Simulation summary

LAK on r2SCAN geometries predicts that an O atom (bonded to 3 Ga; to 4 Ga without the defect; 2.45 Å from the defect) at an O vacancy with one H 2.4 Å away (charge -1; as H on metal; the missing O was bonded to 4 Ga; the metals nearest to the vacant site are Ga at 1.2 Å, Ga at 1.5 Å, Ga at 3.2 Å, Ga at 3.4 Å and Ga at 3.4 Å) in glassy Ga$_2$O$_3$ (remark: such values missed their lab check; a learned potential made the glass; metals trap two of the electrons) has an oxygen-17 quadrupolar coupling C_Q of 5.05 MHz.

HSE06 on r2SCAN geometries gives an O atom (bonded to 3 In and 1 Ga; 3.07 Å from the defect) at an O vacancy holding two H (charge 0; as one H on metal and a hydroxyl; the missing O was bonded to 3 In; nearest metals In at 2.0 Å, In at 2.2 Å, In at 2.3 Å, Zn at 3.0 Å and In at 3.2 Å) in glassy InGaZnO$_4$ (remark: such values missed their lab check; a learned potential made the glass; includes a lasting rearrangement of the glass) an oxygen-17 quadrupolar coupling C_Q of 2.94 MHz.

LAK on r2SCAN geometries gives an O atom (bonded to 1 In and 3 Zn; 3.34 Å from the defect) at interstitial H (charge -1; as a hydroxyl; nearest metals In at 2.2 Å, Zn at 2.3 Å, Zn at 2.3 Å, Zn at 2.5 Å and Zn at 2.8 Å) in amorphous InZnO_x (In/Zn = 1/1) (remark: such values missed their lab check; a learned potential made the glass; it may ionize in a larger cell; metals trap two of the electrons, and in HSE06 such forms are almost never as stable as charge +1) an oxygen-17 quadrupolar coupling C_Q of 2.63 MHz.

r2SCAN meta-GGA predicts that an O atom (bonded to 3 In and 1 Zn at 1.98 to 2.20 Å) in amorphous indium gallium zinc oxide with an atomic ratio of In:Ga:Zn = 2:3:1 (defect-free quenched configuration #5) (remark: such values missed their lab check; a learned potential made the glass) has an oxygen-17 quadrupolar coupling C_Q of -1.99 MHz and a quadrupolar asymmetry of 0.33.